DFT results

At the r²SCAN level, Lu3Bi5O12 (I-43m) shows a volume of 16 Å³/atom.
According to r²SCAN, Rh6Pt26C (No. 221) has a volume of 15 Å³/atom.